Within HSE06@PBE, tungsten(VI) oxide (#14) is found to have a calculated VBM–CBM gap of 3.1 eV. In the lab, WO3 (phase not stated) shows a band gap of 2.7 eV (indirect, approximate).